Calculated properties

Compound	System	Functional	Remark	Migration energy of the Si–vacancy pair on Cu sites along [-101] [eV]	Migration energy of the Si–vacancy pair on Cu sites along [1-21] [eV]
Si diffusion along the coincidence interface of Cu(111) with bcc Ta(110)	commensurate 14:10 supercell, rotated 10.2°, with Ta strained 3.1%/-2.7%	RPBE	the same calculation in r2SCAN missed its lab check; an idealized interface; may depend on the cell's width	0.90	0.90